Computed values

crystal; space group; system; theory; remark; result
Hf2S2SeTe; P3m1; -; HSE06+D3(BJ); -; calculated band gap 0.00 eV
BiI2PTe2; Pm; -; r2SCAN+D3(BJ); -; "cell parameter a 6.910 Å; lattice parameter b 4.130 Å; length of lattice vector c 7.418 Å; mass density 5.879 g cm⁻³; mean NN distance 2.856 Å; mean bond length at the I site for 3-fold coordination 3.212 Å"
MnFe3; Pm-3n; -; SevenNet-l3i5 (machine-learned potential); -; bulk modulus B0 205 GPa
MgPt6Ti; P4/mmm; -; rev-vdW-DF2; -; formation energy -0.76 eV atom⁻¹
brownmillerite In2O5Sr2; Ima2; +1.2% biaxial strain in the (100) plane; DD-PBE0; -; calculated lowest direct bandgap 3.107 eV
Ba2H7Tc; Cm; -; r2SCAN; -; "hole conductivity effective mass (directional harmonic mean) 4.287 mₑ; Hill-averaged shear modulus GH 13.44 GPa; VRH Young's modulus 36.09 GPa; Hill-averaged Poisson ratio 0.342; polycrystalline longitudinal sound velocity 3.566 km s⁻¹"
Ir2CuZn; P4mm; -; LDA; -; atomic volume 13.0 Å3/atom
Mg5S3Se2; Cm; +1.2% biaxial strain in the (001) plane; LDA; -; "E(ε) − E(0) 1.242 meV per atom; average in-plane stress (tensile positive) 0.723 GPa"
half-Heusler AuScSn; F-43m; -1% uniaxial strain along [001]; r2SCAN; -; "E(ε) − E(0) 0.734 meV per atom; longitudinal stress in uniaxial tension (+) or compression (−) -1.024 GPa"
CaGa2Rh3; P6/mmm; -; HSE06; doubtful; mean density of states in a window of roughly ±0.2 eV centred on EF 0.339 states/eV per atom
MgYPt4; F-43m; -; PBEsol; -; lowest Γ-point phonon frequency excluding acoustic modes (imaginary reported as negative) 24.20 cm^-1
Ga2Mg6Sr; P4/mmm; -; SCAN; -; formation energy -0.22 eV atom⁻¹
K2NbO4Rb; I-42m; -; SevenNet-0 (machine-learned potential); -; formation energy -2.18 eV atom⁻¹
CuNbRh2; P4/mmm; on the lattice of ZrRh2Cu; PBEsol; -; "phonon-limited in-plane resistivity ρab at 300 K 13.67 μΩ-cm; 300 K lattice-scattering resistivity along c 15.86 μΩ-cm; λ 0.183; conduction-electron mean free path at 300 K 17.98 nm"
Li2O3Sn; Cmmm; -1.2% uniaxial strain along [100]; PET-OMat-S (machine-learned potential); -; lowest Γ-point phonon frequency excluding acoustic modes (imaginary reported as negative) 200.8 cm^-1
In6LiZr; P4/mmm; -; PBEsol; -; bulk resistivity at room temperature 25.5 μΩ-cm